Computed values

## sapphire (Al2O3), substitutional Ge impurity at the Al site next to a substitutional N impurity at the O site (Ge_Al–N_O), charge -1, spin 1/2, about C1 symmetry, nucleus: O with 3 Al at 1.82 to 1.95 Å and 1 Ge at 2.21 Å, 2.21 Å from the atom with the most spin
r²SCAN on HSE06 geometries results
remark: this charge is never the stable one
quadrupole coupling eQVzz/h of ¹⁷O: 2.23 MHz
net spin on the atom (in its Voronoi cell): 0.057 electrons

## monoclinic HfO2 (P21/c), C on O's site next to interstitial Li, charge 0, spin 1/2, on the O site with 4 Hf at a mean 2.20 Å, about C1 symmetry, nucleus: O with 3 Hf at 2.04 to 2.15 Å, 2.9 Å from the atom with the most spin
DD-PBE0 on HSE06 geometries results
remark: the sign means little, as η is near 1
quadrupole coupling eQVzz/h of ¹⁷O: -0.68 MHz